Computed values

PBEsol on HSE06 geometries gives the (V_O–Hᵢ) defect complex in zircon-type hafnium(IV) silicate (charge 0, spin 1/2, about Cs symmetry, nucleus: O with 1 Si at 1.62 Å and 2 Hf at 2.10 to 2.25 Å, 5.74 Å from the atom with the most spin) (remark: this charge is never the stable one) a ¹⁷O A_iso of -22.6 MHz, an axial component of the ¹⁷O hyperfine tensor, (A∥ − A_iso)/2 of -1.09 MHz, a quadrupolar coupling constant χ of oxygen-17 of -2.71 MHz and a ∫(ρ↑ − ρ↓) dV over the atom's Voronoi cell of 0.013 electrons. rev-vdW-DF2 predicts that an ordered monolayer of the carboxylic acid C5H10O2 (R-COOH → RCOO* + ½ H2, R = butyl) on clean Mo(110) (4.09 molecules per nm², 2 per cell) (remark: this kind of calculation missed its lab check; a carboxylate has bent over, and binds through its carbon too) has a film thickness from the topmost atom of the uncoated substrate to the topmost atom of the monolayer, ignoring hydrogen of 5.5 Å. r2SCAN predicts that Si₃Ge in the P-4m2 structure with 2.08% substitution of Si by Bi (7.5×10²⁰ cm⁻³) (ordered alloy, periodic array of neutral dopants, site beside 2 Si and 2 Ge, at the undoped r2SCAN lattice, site symmetry mm2, no spin-orbit coupling) (remark: the same calculation in HSE06 missed its lab check; another form is close in energy, and other methods may prefer it; the sampled k-points may miss some valleys) has an EF − E_VBM of 0.895 eV, an optical m* for n-type carriers of 0.449 m₀ and a ħω_p of 1.52 eV. LDA predicts that a bilayer of MoSSe (Se-Mo-S from the bottom) on MoSe2 in AbA AcA stacking (sites lettered from the bottom, anions in capitals, strained to a common lattice) (remark: not checked against measurements) has a relative stacking energy (AbA BaB set to zero) of 74.55 meV per unit cell, a vertical distance between the nearest atomic planes of adjacent layers of 3.761 Å and an electrostatic potential difference (vacuum above minus vacuum below) of -710.6 mV.